DFT results

crystal & symmetry & case & method & remark & result \\
\hline
tetragonal rutile SnO$_{2}$ & - & Ga–Ga complex (GaSn–GaSn), charge -1, spin 1/2, about Cs symmetry, nucleus: Sn with 6 O at 2.06 to 2.09 Å, 4.76 Å from the atom with the most spin, mean of 2 alike & PBEsol on HSE06 geometries & - & net unpaired spin inside the atomic Voronoi polyhedron 0.000 electrons \\
ZrHfO$_{4}$ & No. 7 & Mg–C complex (MgHf–CO), polar orthorhombic phase, Hf and Zr in alternate (001) planes, charge +1, spin 1/2, on the O site with 2 Hf and 1 Zr at a mean 2.11 Å, about C1 symmetry, nucleus: C with 2 O at 1.38 to 1.41 Å, 1 Mg at 2.23 Å and 1 Hf at 2.26 Å, part of the defect and with the most spin & r²SCAN on HSE06 geometries & this charge is never the stable one & net unpaired spin inside the atomic Voronoi polyhedron 0.561 electrons \\
monoclinic ZrO2 & P21/c & Os on Zr's site, charge +2, spin 1, about C1 symmetry, nucleus: Zr with 7 O at 2.04 to 2.27 Å, 3.46 Å from the atom with the most spin & r²SCAN on HSE06 geometries & - & net unpaired spin inside the atomic Voronoi polyhedron 0.005 electrons \\
cubic Y$_{2}$O$_{3}$ & - & Ge incorporated on the Y sublattice (GeY), charge 0, spin 1/2, on the Y site with 6 O at a mean 2.28 Å, about C3 symmetry, nucleus: Y with 6 O at 2.24 to 2.35 Å, 3.79 Å from the atom with the most spin, mean of 3 alike & PBEsol on HSE06 geometries & this charge is never the stable one & net unpaired spin inside the atomic Voronoi polyhedron 0.007 electrons \\
α-Al$_{2}$O$_{3}$ & - & Ta incorporated on the Al sublattice (TaAl), charge 0, spin 1, about C3 symmetry, nucleus: Al with 6 O at 1.84 to 1.98 Å, 3.57 Å from the atom with the most spin, mean of 3 alike & PBEsol on HSE06 geometries & - & net unpaired spin inside the atomic Voronoi polyhedron 0.005 electrons \\
zincblende SiGe & No. 216 & W incorporated on the Si sublattice (WSi), an ordered alloy, charge 0, spin 1, about Td symmetry, nucleus: W with 4 Ge at 2.48 to 2.49 Å, part of the defect and with the most spin & r²SCAN on HSE06 geometries & - & net unpaired spin inside the atomic Voronoi polyhedron 1.686 electrons \\
sinoite (Si$_{2}$N$_{2}$O) & - & N–F complex (NO–FO), charge +1, spin 1/2, about Cs symmetry, nucleus: F with 2 Si at 1.78 to 1.79 Å, part of the defect, 3.04 Å from the atom with the most spin & DFT-HSE06 & - & net unpaired spin inside the atomic Voronoi polyhedron -0.001 electrons \\
4H-SiC & P63mc & Sc on Si's site next to a vacancy of C, 4H polytype, charge 0, spin 1/2, on the hexagonal site of C and the quasi-cubic site of Si, about Cs symmetry, nucleus: Si with 4 C at 1.88 to 1.91 Å, 3.0 Å from the atom with the most spin & DD-PBE0 on HSE06 geometries & - & net unpaired spin inside the atomic Voronoi polyhedron 0.023 electrons \\
Si-I & - & Sb–Au complex (SbSi–AuSi), charge +1, spin 1/2, about Cs symmetry, nucleus: Si with 4 Si at 2.35 to 2.37 Å, 6.07 Å from the atom with the most spin, mean of 2 alike & DD-PBE0 on HSE06 geometries & the ground state is unsure & net unpaired spin inside the atomic Voronoi polyhedron 0.033 electrons \\
ferroelectric orthorhombic HfO$_{2}$ & - & Ti incorporated on the Hf sublattice (TiHf), charge +2, spin 1, about C1 symmetry, nucleus: Hf with 7 O at 2.10 to 2.22 Å, 3.26 Å from the atom with the most spin & DD-PBE0 on HSE06 geometries & a lower, rearranged state exists; the electron may be partly the host's own & net unpaired spin inside the atomic Voronoi polyhedron -0.008 electrons \\
β-Si3N4 & P63/m & Hf on Si's site next to Mg on Si's site, charge -1, spin 1/2, about Cs symmetry, nucleus: Si with 4 N at 1.69 to 1.72 Å, 1.69 Å from the atom with the most spin & DFT-HSE06 & - & net unpaired spin inside the atomic Voronoi polyhedron 0.009 electrons; local s-channel spin population (PAW-sphere projection) -0.003 electrons; net p-electron spin within the atom's projector augmented-wave sphere -0.006 electrons; d-projected spin magnetization within the atom's PAW sphere 0.010 electrons \\
zinc-blende GaAs & F-43m & As on Ga's site next to B on Ga's site, charge +1, spin 1/2, about Cs symmetry, nucleus: Ga with 4 As at 2.45 to 2.49 Å, 5.72 Å from the atom with the most spin & PBEsol on HSE06 geometries & - & net unpaired spin inside the atomic Voronoi polyhedron 0.022 electrons \\
rutile TiO2 & P42/mnm & Os on Ti's site, charge +2, spin 1, about C2h symmetry, nucleus: Ti with 6 O at 1.90 to 2.10 Å, 3.65 Å from the atom with the most spin, mean of 2 alike & DD-PBE0 on HSE06 geometries & - & net unpaired spin inside the atomic Voronoi polyhedron 0.012 electrons \\
HfSiO$_{4}$ & No. 141 & Si–Si complex (SiHf–SiHf), charge -1, spin 1/2, about C1 symmetry, nucleus: Hf with 8 O at 2.06 to 2.31 Å, 3.19 Å from the atom with the most spin & PBEsol on HSE06 geometries & this charge is never the stable one & net unpaired spin inside the atomic Voronoi polyhedron 0.000 electrons \\
rutile GeO$_{2}$ & - & Fe incorporated on the Ge sublattice (FeGe), charge -1, spin 5/2, about D2h symmetry, nucleus: Fe with 6 O at 1.96 to 1.99 Å, part of the defect and with the most spin & DFT-HSE06 & - & net unpaired spin inside the atomic Voronoi polyhedron 4.308 electrons; local s-channel spin population (PAW-sphere projection) 0.013 electrons; net p-electron spin within the atom's projector augmented-wave sphere 0.017 electrons; d-projected spin magnetization within the atom's PAW sphere 4.249 electrons \\
zinc-blende InP & F-43m & P on In's site next to P on In's site, charge +1, spin 1/2, about C1 symmetry, nucleus: In with 4 P at 2.54 to 2.67 Å, 2.55 Å from the atom with the most spin & r²SCAN on HSE06 geometries & this charge is never the stable one & net unpaired spin inside the atomic Voronoi polyhedron 0.031 electrons \\
cubic GaP & - & vacancy–Mg complex (VP–MgGa), charge +1, spin 1/2, about C3v symmetry, nucleus: Ga with 4 P at 2.36 to 2.39 Å, 3.67 Å from the atom with the most spin, mean of 3 alike & PBEsol on HSE06 geometries & this charge is never the stable one & net unpaired spin inside the atomic Voronoi polyhedron 0.006 electrons \\
diamond-cubic Ge & No. 227 & Cu substitutional (CuGe), at the measured lattice, charge -1, spin 1, about C3v symmetry, nucleus: Ge with 4 Ge at 2.45 to 2.46 Å, 8.0 Å from the atom with the most spin, mean of 6 alike & DD-PBE0 on HSE06 geometries & the ground state is unsure; probably depends on the cell's size; sensitive to the k-mesh & net unpaired spin inside the atomic Voronoi polyhedron 0.016 electrons \\
cubic diamond (C) & - & S–B complex (SC–BC), charge 0, spin 1/2, about Cs symmetry, nucleus: C with 4 C at 1.53 to 1.56 Å, 2.98 Å from the atom with the most spin, mean of 2 alike & r²SCAN on HSE06 geometries & - & net unpaired spin inside the atomic Voronoi polyhedron 0.008 electrons \\
B4 ZnO & - & Cu–Al complex (CuZn–AlZn), charge +1, spin 1/2, about Cs symmetry, nucleus: Cu with 4 O at 1.92 to 2.18 Å, part of the defect and with the most spin & r²SCAN on HSE06 geometries & - & net unpaired spin inside the atomic Voronoi polyhedron 0.680 electrons \\